Crystal, Symmetry, Case, Method, Remark, Result
rhombohedral Sr3Ca3SnS8, R-3m, uniaxially strained by -1.5% along [11-20], r²SCAN+D3(BJ)-ATM, -, average volume per atom 25.8 Å^3/atom
Mn2FeNi, Pmm2, -, DFT-r2SCAN, -, density of states within about 0.2 eV of the Fermi energy 1.058 states/eV per atom; mean magnitude of the group velocity on the Fermi surface 2.298 10⁵ m/s
orthorhombic Fr2CuAgO4, Amm2, -, DFT-r2SCAN, -, heat of formation -0.91 eV per atom
orthorhombic YScAg4, Cmmm, -, r²SCAN-L, doubtful: it includes the strain energy of another functional's geometry, heat of formation -0.26 eV per atom
cubic Rb2SBr6, Fm-3m, -, DFT-PBEsol, -, wavenumber of the lowest-lying optical phonon at the Brillouin zone centre (negative if imaginary) 27.14 1/cm; mean high-frequency relative permittivity 5.130; long-wavelength refractive index n_∞ averaged over polarisation directions 2.265; n_e − n_o 0.000
tetragonal YInN2, I-42d, lattice fixed to that of YGaN2, mTASK, -, calculated band gap 3.36 eV
monoclinic La2AlSbTe6, Cm, -, r²SCAN+D3(BJ), -, average volume per atom 36.0 Å^3/atom
tetragonal Yb2ScInO, P4/mmm, -, DFT-r2SCAN, -, heat of formation -1.78 eV per atom